DFT results

Crystal  Space group  Case  Method  Remark  Result
HfAuSn  F-43m, no. 216  -  PET-OMat-S (machine-learned potential)  -  bulk modulus B 103 GPa
GeAs2Te4  R-3m, no. 166  (0001) plane strained biaxially by -1.2%  r²SCAN+rVV10  without LO-TO splitting  top zone-centre optical mode 205 cm^-1
RbNa2BN2  I4/mmm, no. 139  -  TASK  doubtful  hole conductivity effective mass (directional harmonic mean) 3.227 m_e
CuGa3P2Se2  P-4m2, no. 115  -  MACE-MPA-0 (machine-learned potential)  without LO-TO splitting  top zone-centre optical mode 338 cm^-1
Cd2Hg2ZnS5  I-4m2, no. 119  (001) plane strained biaxially by -1%  Stillinger-Weber (force field)  -  E(ε) − E(0) 1.612 meV per atom; average in-plane stress (σxx + σyy)/2 (tensile > 0) -1.091 GPa
TiTaNbIr  F-43m, no. 216  -  r²SCAN+SOC  -  formation energy -0.54 eV per atom
NbSi4C5  I-4m2, no. 119  -  DFT-LDA  doubtful: it includes the strain energy of another functional's geometry  formation energy -0.05 eV per atom
CoNi3Pt2  P3m1  -  GGA-PBEsol  -  bulk modulus B 245 GPa
SrRuCoAs2  I-4m2, no. 119  -  GGA-PBEsol  -  lowest zone-centre optic mode frequency (negative when imaginary) 106.1 cm^-1; phonon-induced electrical resistivity parallel to the basal plane at room temperature 37.14 uOhm cm; 300 K lattice-scattering resistivity along c 50.35 uOhm cm; λ 0.370; electron mean free path at room temperature 5.100 nm
Sr2MgAu  R3m  -  r²SCAN  -  phonon-induced electrical resistivity parallel to the basal plane at room temperature 21.41 uOhm cm; 300 K lattice-scattering resistivity along c 24.17 uOhm cm; λ 0.309; electron mean free path at room temperature 8.833 nm
ScTiFe3Re  R3m, no. 160  -  r²SCAN  not the ground state; doubtful  crystal density 8.500 g/cm3; average nearest-neighbor distance 2.614 Å; a 4.928 Å; c-axis length 12.45 Å; avg. distance from Fe to its 6 NNs 2.481 Å; avg. distance from Re to its 6 NNs 2.515 Å
ZnZr3Ti2  P4/mmm, no. 123  -  HSE  -  bulk modulus B 104 GPa